First-principles data

monoclinic Ca2NiWO6 (#12) | r2SCAN+U | EFG V_zz (Ca) -2.69 ×10²¹ V/m² | Ca quadrupolar asymmetry parameter η_Q 0.46 | magnitude of the Ca quadrupole coupling constant 2.65 MHz | highest pure quadrupole resonance frequency of calcium 0.556 MHz | EFG V_zz (Ni) 1.13 ×10²¹ V/m² | Ni quadrupolar asymmetry parameter η_Q 0.00
tetragonal Ca2ScPt7Ge3 (#119) | r2SCAN | EFG V_zz (Ca) -0.90 ×10²¹ V/m² | Ca quadrupolar asymmetry parameter η_Q 0.23 | magnitude of the Ca quadrupole coupling constant 0.885 MHz | highest pure quadrupole resonance frequency of calcium 0.189 MHz | EFG V_zz (Sc) -0.30 ×10²¹ V/m² | Sc quadrupolar asymmetry parameter η_Q 0.00
monoclinic Cs3Y2USe6 (#12) | r2SCAN+rVV10 | EFG V_zz (Y) 1.34 ×10²¹ V/m² | Y quadrupolar asymmetry parameter η_Q 0.04
monoclinic Ca2La3Sn4 (#14) | r2SCAN | EFG V_zz (Ca) 1.34 ×10²¹ V/m² | Ca quadrupolar asymmetry parameter η_Q 0.97 | magnitude of the Ca quadrupole coupling constant 1.32 MHz | highest pure quadrupole resonance frequency of calcium 0.255 MHz